Computed values

HfVO4 (space group Pc), (010) surface, 14.8 Å film
functional: DFT-PBE
γ<sub>surf</sub>: 1.2 J/m²

phenacite-type Ge<sub>3</sub>N<sub>4</sub>, (0001) surface, 7.7 Å thin film
functional: DFT-PBEsol
γ<sub>surf</sub>: 2.2 J/m²

rock-salt CaTe (space group Fm-3m, #225), (0 0 1) surface, 12.6 Å thin film
functional: DFT-r2SCAN
remark: doubtful: it includes the strain energy of another functional's geometry
γ<sub>surf</sub>: 0.3 J/m²

hexagonal close-packed Lu, (0001) surface, 8.2 Å thin film
functional: DFT-PBE
γ<sub>surf</sub>: 1.1 J/m²

MoGeSi (space group P21/m), (010) surface, 3.4 Å film
functional: PET-OMAD-S (machine-learned potential)
γ<sub>surf</sub>: 2.1 J/m²

RuNiAl<sub>3</sub> (space group I4mm, #107), (1 0 0) surface, 7.6 Å thin film
functional: DFT-PBEsol
γ<sub>surf</sub>: 2.5 J/m²

BaCr<sub>2</sub>As<sub>2</sub> (space group I4/mmm, #139), (1 0 1) surface, 3.9 Å thin film
functional: DFT-PBE
remark: not the ground state
γ<sub>surf</sub>: 0.8 J/m²

MnCo (space group P-6m2, #187), (11-20) surface, 6.1 Å thin film
functional: MEAM (force field)
γ<sub>surf</sub>: 1.8 J/m²

Mo (space group Im-3m, #229), (1 1 1) surface, 7.3 Å thin film
functional: DFT-PBE
γ<sub>surf</sub>: 3.1 J/m²
observed: Mo (bcc, Im-3m): mean surface energy 2.2 J/m²

orthorhombic MgSiN2 (space group Pna21), (100) surface, 13.2 Å film
functional: TPSS
remark: doubtful: it includes the strain energy of another functional's geometry
γ<sub>surf</sub>: 2.0 J/m²

wurtzite GaP, (10-10) surface, 6.6 Å thin film
functional: r2SCAN+D3(BJ)
remark: doubtful: it includes the strain energy of another functional's geometry
γ<sub>surf</sub>: 0.9 J/m²
observed: GaP (F-43m): surface energy 2.6 J/m² (single crystal, (100) face, indentation bend fracture)

Al<sub>2</sub>NP (space group R3m, #160), (11-20) surface, 5.2 Å thin film
functional: DFT-PBEsol
γ<sub>surf</sub>: 0.9 J/m²

AgCuAl<sub>3</sub> (space group P3m1, #156), (11-20) surface, 4.3 Å thin film
functional: EAM (force field)
γ<sub>surf</sub>: 1.0 J/m²

In2Ga (space group Fmmm), (010) surface, 4.8 Å film
functional: PW91
remark: doubtful: it includes the strain energy of another functional's geometry
γ<sub>surf</sub>: 0.4 J/m²

TiTaNbC<sub>3</sub> (space group I4mm, #107), (1 1 0) surface, 8.9 Å thin film
functional: DFT-PBE
γ<sub>surf</sub>: 1.5 J/m²

AlBAs<sub>2</sub> (space group R3m, #160), (11-20) surface, 3.7 Å thin film
functional: revPBE+D3(BJ)
remark: doubtful: it includes the strain energy of another functional's geometry
γ<sub>surf</sub>: 0.8 J/m²